Calculated properties

Formula, Case, Method, Remark, Result
amorphous HfO2 and amorphous SiO2 between TiN(001) electrodes with 1.7 more O per nm², Ti atom (bonded to 1 C at 1.87 Å and 5 N at 2.11 to 2.35 Å; bonded to the added C; in the electrode's outer plane against the amorphous HfO2) at C on O's site (2.1 Å into the amorphous HfO2 from the electrode's outer plane) in a stack, r²SCAN ΔSCF, atoms' shifts narrowly missed their lab check; one small model of the interface; includes a wider rearrangement of the stack, Ti 2p core-level shift relative to the same atom in the defect-free structure -0.28 eV
Si(111) surface with each topmost Si atom bonded to one H atom, "etch step (*Si)3SiH + CF3(g) → (*Si)3Si• + CHF3(g) (CF3• taking H), cell area 1.15 nm²", r²SCAN+rVV10, "its k-points omit Γ, so the gap may be too wide", "position of the slab's highest filled level prior to reaction, with the vacuum level set to zero -5.05 eV; LUMO level of the slab before the etch step (E_vac = 0) -3.62 eV; position of the slab's highest occupied electronic level after the step and loss of any gaseous product (vacuum level set to zero) -5.06 eV; E_LUMO of the reacted slab (E_vac = 0, any gas product removed) -3.95 eV"